First-principles data

AgBi4S7 (Cm)
functional: r2SCAN+rVV10
remark: has imaginary modes; without LO-TO splitting
highest phonon wavenumber at q = 0 (without LO–TO splitting): 297 cm-1